According to transition-state theory on r2SCAN+rVV10 (no better than guessing on published processes), the initial uptake of trichloro(cyclopentadienyl)hafnium with no inhibitor on bare Cu(111) vs. AlN(0001) with θ(NH2) = 0.75 and θ(NH3) = 0.25 per top Al atom (precursor at 10 Pa) (remark: this method missed its lab check on sticking probabilities; first steps on ideal surfaces, not a film's selectivity; the limits are for a further step that takes 1 s or no time; this approach missed its lab check on selectivity) has a lower bound on log10(r_uptake on Cu(111) / r_uptake on AlN) at 150 °C of 9.9, a lower bound on log10(r_uptake on Cu(111) / r_uptake on AlN) at 250 °C of 6.0, a lower bound on log10(r_uptake on Cu(111) / r_uptake on AlN) at 350 °C of 3.3, an upper estimate of log10 of the uptake rate on Cu(111) relative to AlN at 150 °C of 12.8, an upper estimate of log10 of the uptake rate on Cu(111) relative to AlN at 250 °C of 11.7 and an upper estimate of log10 of the uptake rate on Cu(111) relative to AlN at 350 °C of 10.9.